{"formula": "AlMe2Cl adsorbed on Mo(110), with half a layer of O in threefold hollows (2×1)", "case": "intact molecule, surface coverage 0.89 nm^-2", "xc": "r²SCAN+rVV10", "remark": "at best metastable, as a reacted form is lower in r2SCAN+rVV10", "net QTAIM charge of the adsorbate [e]": 0.20, "Δφ upon adsorption [eV]": -0.22}